| crystal | space group | functional | atomic volume [Å³ per atom] |
|---|---|---|---|
| Ag₂PNS₄ | Cm | PBE+D3(BJ) | 18.6 |
| InGaAsSb | Pmm2 | GGA-PBE | 29.8 |